DFT results

crystal; space group; system; functional; remark; result
wurtzite GaN; P63mc; B on Ga's site next to In on Ga's site, in its lowest form at each charge; HSE; not checked against measurements; "shift of the defect formation energy on +1.5% hydrostatic volume change, q = +1, Fermi level pinned at the valence band maximum -17 meV; E_form(ε_biax = -2%) − E_form(ε_biax = 0), (001) plane, q = +1, EF = EV -138 meV; E_form(ε_biax = +2%) − E_form(ε_biax = 0), (001) plane, q = +1, EF = EV 272 meV; ΔE_form (-1% strain, uniaxial stress ∥ [100], q = +1, EF at VBM, most stable orientation) 5 meV; ΔE_form (+1% strain, uniaxial stress ∥ [100], q = +1, EF at VBM, most stable orientation) 45 meV"
fluorinated α-Al2O3(0001), with 10.2 F per nm²; -; reaction Al* + 3 F* + 3 iPrOH(g) → Al vacancy + Al(OiPr)3(g) + 3 HF(g) at a top Al atom (originally bonded to 3 F and 3 O), in a rebuilt form of the surface, 1.37 nm² cell; r2SCAN+rVV10; "this method missed its lab check on which materials etch; the surface has many rebuilt forms, and lower ones may exist"; overall reaction energy, normalised to the number of atoms removed 6.29 eV